* gallium arsenide (GaAs) (F4̄3m), substitutional Ni on the Ga site at the As core of the Lomer edge dislocation, Burgers vector 1/2⟨110⟩, line along ⟨110⟩, glide plane (001), core structure: 5/7 ring, one defect per 16.0 Å of line: HSE06 on r2SCAN geometries (remark: not checked against measurements; includes the potential of a charged line, which depends on the cell; the crystal between the cell's cores is strongly sheared) (-1/-2) transition level above the bulk valence band maximum for the defect at the dislocation core 0.65 eV
* ZnS (F-43m), interstitial Ag at the Zn core of the 30° Shockley partial, Burgers vector 1/6⟨112⟩, line along ⟨110⟩, glide plane (111), core structure: glide set, unreconstructed, one defect per 15.2 Å of line: DFT-r2SCAN (remark: not checked against measurements; includes the potential of a charged line, which depends on the cell) (+1/-1) transition level above the bulk valence band maximum for the defect at the dislocation core 1.28 eV
* SiC (F-43m), W on Si's site at the Si core of the 90° Shockley partial, Burgers vector 1/6⟨112⟩, line along ⟨110⟩, glide plane (111), core structure: glide set, with the double-period reconstruction, one defect per 12.3 Å of line: DFT-r2SCAN (remark: not checked against measurements) (+1/0) transition level above the bulk valence band maximum for the defect at the dislocation core 1.22 eV, (+2/+1) transition level above the bulk valence band maximum for the defect in bulk material 0.81 eV, (+1/0) transition level above the bulk valence band maximum for the defect in bulk material 1.39 eV
* GaN (P63mc), N vacancy at the threading edge (a-type) dislocation, Burgers vector 1/3⟨11-20⟩, line along [0001], glide plane (1-100), core structure: 8 ring, one defect per 10.4 Å of line: DFT-r2SCAN (remark: not checked against measurements) (+1/-1) transition level above the bulk valence band maximum for the defect at the dislocation core 1.24 eV
* AlSb (F-43m), Si on Al's site at the Al core of the 30° Shockley partial, Burgers vector 1/6⟨112⟩, line along ⟨110⟩, glide plane (111), core structure: glide set, with its core atoms paired along the line, one defect per 17.5 Å of line: DFT-r2SCAN (remark: not checked against measurements) (+1/0) transition level above the bulk valence band maximum for the defect in bulk material 1.23 eV, (0/-1) transition level above the bulk valence band maximum for the defect in bulk material 1.39 eV